Calculated properties

[r2SCAN] V2FeS4 [#6] (remark: doubtful): excess enthalpy over a mechanical mixture of P63/m V3S4 and P63/m Fe3S4 = 37.58 meV atom⁻¹